DFT results

skutterudite RhSb<sub>3</sub> | DFT-r2SCAN | atomisation energy per atom: 3.69 eV atom⁻¹
cubic SrF<sub>2</sub>, on the r2SCAN structure | RPA | atomisation energy per atom: 5.19 eV atom⁻¹ [experimental value: cohesive energy 5.3 eV per atom]